First-principles data

amorphous SiO2 with 4.1 OH per nm², bis(ethylbenzene)molybdenum adsorbed on a full inhibitor layer of acetic acid (bound by AcOH + OH* → C2H3O2* + H2O; 3.4 per nm²), 1.45 nm² cell, gas at 10 Pa by transition-state theory on optB88-vdW//r²SCAN+rVV10 (remark: not checked against measurements; one patch of a glass that a learned potential made; the slab has a lower form; with estimated vibrations) -> log10 of the equilibrium fractional coverage by the intact molecule, ignoring reactions (250 °C) -6.0
the gas-phase dissociative electron attachment e⁻ + RhI4 → RhI3⁻ + I by PBE0-D3(BJ)//ωB97X-D3(BJ) (remark: not checked against measurements; a ground state's spin is unsure) -> thermochemical threshold energy at 0 K -2.27 eV
substrate-free HfO₂ film 8 cation layers thick, cut parallel to the (112) plane of the tetragonal P42/nmc crystal, top and bottom surfaces each with 5 H₂O added per 36 Å², Miller indices of the 3.6 × 3.6 × 5.2 Å cell by r²SCAN on r²SCAN+rVV10 geometries (remark: not checked against measurements; the film left that phase as it relaxed, and what it became depends on the search) -> excess energy per surface area (mean of both faces, relative to the crystal and free H2O at 0 K) -1.199 J/m², energy relative to the bulk monoclinic (P21/c) phase and free H2O at 0 K -192.8 meV per cation
bare Co(0001) surface, ordered monolayer of the alcohol C4H10O (R-OH → RO* + ½ H2, R = butyl), grafting density 3.81 molecules/nm², 1 per simulation cell by BEEF-vdW on rev-vdW-DF2 geometries (remark: not checked against measurements) -> reaction energy per molecule (from the uncoated surface and the gas, negative if favourable) -0.72 eV, work function of the uncoated surface 5.13 eV
wurtzite GaN [P6₃mc], Ti at an interstitial site (Tiᵢ), spin magnetic moments of 0 and 1 μB in charge states +4 and +3, respectively by HISS (remark: an unsure charge correction; such values missed their lab check) -> relaxation energy (charge +4, from the geometry of charge +3) 0.74 eV, Huang Rhys factor (charge +4, from the geometry of charge +3) 16, effective phonon energy (charge +4, along the +4/+3 configuration coordinate) 41 meV, relaxation energy (charge +3, from the geometry of charge +4) 0.83 eV, Huang Rhys factor (charge +3, from the geometry of charge +4) 18, effective phonon energy (charge +3, along the +4/+3 configuration coordinate) 41 meV
SiI₃OCH₃(a) → CH₃O(a) + SiI₃(a) at the Si-terminated TaSi₂(10-12) surface by RPBE//rev-vdW-DF2 (remark: the path may rise further; only an estimate, as no saddle converged; further bonds break past the saddle; the reactant is unbound in this method, so this means little) -> activation barrier from the adsorbed reactant 0.53 eV
(100)-oriented silicon (2x1 reconstruction, each dimer atom passivated by one hydrogen atom), ordered monolayer of the alkyne C20H38 (Si-H* + R-C≡CH → Si-CH=CHR*, R = octadecyl), grafting density 3.38 molecules/nm², 2 per simulation cell by BEEF-vdW on rev-vdW-DF2 geometries (remark: not checked against measurements) -> reaction energy per molecule (from the uncoated surface and the gas, negative if favourable) -2.75 eV
the aqueous cleavage of the Sn-O bond of Sn(OH)3-OSn(OH)3 (a cluster model of SnO2) by HF, 2 further explicit waters, etchant at 1 mol/L, a path on which the metal first binds the new group by ωB97M-V/C-PCM//B3LYP-D4 (remark: this method missed its lab check; includes the metal's uptake of water; the metal may hold too few waters; forms with a further bridge, which can be much lower, were left out) -> Gibbs energy of the reactant complex relative to the separated reactants (25 °C) -36.2 kJ/mol, Gibbs energy of the first transition state relative to the separated reactants (Sn-F forms and H transfer, 25 °C) -38.9 kJ/mol, Gibbs energy of the intermediate relative to the separated reactants (with the bond whole and a new group other than water on the metal, 25 °C) -104.4 kJ/mol, Gibbs energy of the second transition state relative to the separated reactants (Sn-O breaks, 25 °C) -59.5 kJ/mol, Gibbs energy of the product complex relative to the separated reactants (25 °C) -56.9 kJ/mol